1. clean Cu(111) surface, reaction BuPO3H2 → C4H10O3P* + H* (by C-H scission; BuPO3H2 = butylphosphonic acid), lateral cell area: 1.48 nm²: r2SCAN+rVV10 (remark: not checked against measurements) reaction energy before product desorption, relative to the separated reactants, with the surface annealed -0.74 eV
2. elementary step RhH(PF$_{3}$)$_{3}$* + * → Rh(PF$_{3}$)$_{3}$* + H* on Rh(111): rev-vdW-DF2 (remark: this method puts whole depositions too far uphill; a bond is so stretched that an adsorbate may be little more than its pieces) reaction energy E$_{rxn}$, non-interacting separate adsorbates -0.35 eV
3. reaction between adsorbed IrCl(CO)$_{3}$ and one hydrogen adatom yielding surface-bound Ir(CO)$_{3}$ and HCl on the Si-terminated (011) face of IrSi (axes chosen so that b < a < c): rev-vdW-DF2 (remark: this method puts whole depositions too far uphill) reaction energy E$_{rxn}$, non-interacting separate adsorbates 0.50 eV
4. F-terminated m-HfO$_{2}$($\bar{1}$11) (18.3 F nm⁻²), ligand transfer F* + SiCl3(CH3) → Cl* + SiFCl2(CH3), which hands Cl to a top Hf atom (originally bonded to 5 F and 3 O), lateral cell area of 1.31 nm²: ωB97M-V//r2SCAN+rVV10 (remark: not checked against measurements; the product has a lower form; the starting site has a lower form; the surface is metastable, as it has a lower form) reaction energy from the separated reactants to the separated products 0.72 eV, E$_{des}$(product) 1.10 eV
5. methylated amorphous SiO2 (a model of SiOCH), with 2.8 Si-CH3 and 1.4 OH per nm², reaction O-H* + Mo(PhEt)2 → O-Mo(PhEt)(PhEt·H)* (Mo(PhEt)2 = bis(ethylbenzene)molybdenum), 1.45 nm² cell: ωB97M-V//r2SCAN+rVV10 (remark: not checked against measurements; one patch of a glass that a learned potential made; the slab may have a lower form) reaction energy from the separated reactants to the adsorbed products -0.58 eV
6. elementary step HN(CH$_{3}$)$_{2}$* + * → CH$_{3}$NHCH$_{2}$* + H* on Ru(0001): r2SCAN+rVV10//rev-vdW-DF2 (remark: not checked against measurements) reaction energy E$_{rxn}$, non-interacting separate adsorbates -0.41 eV
7. reaction Ti(N(CH3)2)2(NH)* → Ti(N(CH3)2)2N* + H* on N/Ti-terminated TiN(100): rev-vdW-DF2 (remark: this method puts whole depositions too far uphill) reaction energy E$_{rxn}$, non-interacting separate adsorbates 0.59 eV
8. GaN(10-10), with one OH on each top Ga and one H on each top N, etch step *NH + HCl(g) → Cl (on 1 Ga) + *NH-H (HCl splitting its H-Cl bond), 0.99 nm² cell: HSE06-D3(BJ)//r2SCAN+rVV10 (remark: not checked against measurements) relative energy of the product (separated reactants = 0) 0.88 eV
9. bare W(110), reaction [S]* + HfCp(NMe2)3 → NMe2* + [S]Hf(C5H5)(NMe2)2* (HfCp(NMe2)3 = (cyclopentadienyl)tris(dimethylamido)hafnium) at a full inhibitor layer of butanethiol (bound by BuSH → C4H9* + S* + ½ H2; 2.7 per nm²), 1.48 nm² cell: r2SCAN+rVV10 (remark: not checked against measurements) reaction energy from the separated reactants to the adsorbed products 0.65 eV, reaction energy from the separated reactants to the separated products 3.57 eV
10. dissociation of surface-bound cyclo[CH(SiI)CHCHCHCH] into cyclo[CH(Si)CHCHCHCH]* and I* on CoSi$_{2}$(111) terminated by Si: optB88-vdW//rev-vdW-DF2 (remark: not checked against measurements) reaction energy E$_{rxn}$, non-interacting separate adsorbates -0.22 eV
11. surface reaction CH$_{3}$C(CH$_{2}$)CH$_{3}$* + O* ⟶ CH$_{3}$C(CH$_{2}$)CH$_{2}$* + OH* on the Mo(111) slab: rev-vdW-DF2 (remark: not checked against measurements) reaction energy E$_{rxn}$, non-interacting separate adsorbates 0.24 eV
12. the reaction HCO* → CO* + H* on Al-terminated γ-TiAl(110): rev-vdW-DF2 (remark: not checked against measurements) reaction energy E$_{rxn}$, non-interacting separate adsorbates -0.16 eV
13. dehydrogenation of H$_{2}$O* to OH* by adsorbed N,N'-dimethylacetamidinate to form the adsorbed amidine on Ir(111), HMe-amd: N,N'-dimethylacetamidine, Me-amd: N,N'-dimethylacetamidinate: optB88-vdW//rev-vdW-DF2 (remark: not checked against measurements) reaction energy E$_{rxn}$, non-interacting separate adsorbates 0.44 eV
14. non-crystalline Ta$_{2}$O$_{5}$ with 4.7 surface OH groups per square nanometer, reaction Ru(tmm)(CO)3 → Ru(tmm)(CO)2* + CO (Ru(tmm)(CO)3 = tricarbonyl(trimethylenemethane)ruthenium) at a full inhibitor layer of acetic acid (bound by AcOH + OH* → C2H3O2* + H2O; 3.9 per nm²), less one molecule per cell,, lateral cell area: 1.27 nm²: ωB97M-V//r2SCAN+rVV10 (remark: not checked against measurements; one patch of a glass that a learned potential made; other bonds change too; the slab has a lower form) reaction energy from the separated reactants to the adsorbed products 0.05 eV, reaction energy from the separated reactants to the separated products 0.19 eV
15. the reaction Ta(CH3O)2(NH3)* → Ta(CH3O)(NH3)* + CH3O* on N-terminated ε-TaN(10-11): optB88-vdW//rev-vdW-DF2 (remark: this method puts whole depositions too far uphill) reaction energy E$_{rxn}$, non-interacting separate adsorbates -0.21 eV
16. the reaction CH2NH2* → CH2* + NH2* on Ni-terminated δ-Ni2Si(100) (axes b < a < c): optB88-vdW//rev-vdW-DF2 (remark: not checked against measurements) reaction energy E$_{rxn}$, non-interacting separate adsorbates -0.23 eV